r²SCAN gives the potassium copper titanium selenide KCuTi2Se4 in R-3m an E_form of -1.12 eV atom⁻¹. r²SCAN+rVV10 predicts that the potassium tantalum bromide K2TaBr6 in I4/mmm has an E_form of -1.46 eV atom⁻¹. r²SCAN gives the iron oxide FeO in C2/c an E_form of -1.26 eV atom⁻¹. In the lab, FeO (wüstite, Fm-3m) shows a formation enthalpy of -1.41 eV/atom (298.15 K, actual composition about Fe0.95O). r²SCAN gives the lithium beryllium fluoride Li2BeF4 in Pbam an E_form of -3.19 eV atom⁻¹. Experimentally, Li2BeF4 (R-3) has a formation enthalpy of -544.18 kcal/mol (298 K). r²SCAN+rVV10 predicts that the nickel rhenium oxide NiRe2O8 in P-3m1 has an E_form of -1.66 eV atom⁻¹. r²SCAN predicts that Cu2Zn2Ga3P5 in I-4m2 has an E_form of -0.23 eV atom⁻¹. r²SCAN gives CeFe2B2C in I4/mmm (no spin) an E_form of -0.14 eV atom⁻¹. r²SCAN+rVV10 gives the holmium sulfide Ho2S3 in R-3 an E_form of -2.39 eV atom⁻¹. r²SCAN predicts that the barium magnesium selenide BaMgSe2 in R-3m has an E_form of -1.81 eV atom⁻¹. r²SCAN gives the Ti-Mn-Fe compound TiMnFe in Cmcm an E_form of -0.13 eV atom⁻¹. HSE06 gives LiAs5O12 in P-31m an E_form of -1.22 eV atom⁻¹. r²SCAN gives the Ti-Au-Ga compound TiAuGa in P63/mmc an E_form of -0.47 eV atom⁻¹. r²SCAN+rVV10 predicts that the K-Hg-Pb compound K2HgPb4 in I-42m has an E_form of -0.09 eV atom⁻¹. r²SCAN predicts that the thallium aluminum fluoride Tl2AlF5 in P4/mmm has an E_form of -2.92 eV atom⁻¹. r²SCAN gives the Zr-Ni-Zn compound Zr2Ni6Zn in C2/m an E_form of -0.40 eV atom⁻¹. r²SCAN predicts that the strontium tantalum chromium boride SrTaCrB6 in Imm2 has an E_form of -0.42 eV atom⁻¹. r²SCAN predicts that the magnesium iron sulfide Mg3FeS4 in Pm-3m has an E_form of -1.31 eV atom⁻¹. r²SCAN predicts that the Ca-Ni-Zn compound Ca13Ni2Zn3 in Immm has an E_form of -0.07 eV atom⁻¹. r²SCAN gives TlBiF4 in Pmn21 an E_form of -2.37 eV atom⁻¹. HSE06 predicts that the lead hafnium oxide Pb2HfO4 in I4/mmm has an E_form of -2.00 eV atom⁻¹. r²SCAN gives Ra3Mo2O5N2 in I4/mmm an E_form of -2.04 eV atom⁻¹. r²SCAN gives the cesium palladium bromide Cs2PdBr4 in I4/mmm an E_form of -1.39 eV atom⁻¹. r²SCAN+rVV10 gives U2ONS2 in P-4m2 an E_form of -2.29 eV atom⁻¹. r²SCAN predicts that YPt4Al4 in R-3m has an E_form of -1.09 eV atom⁻¹.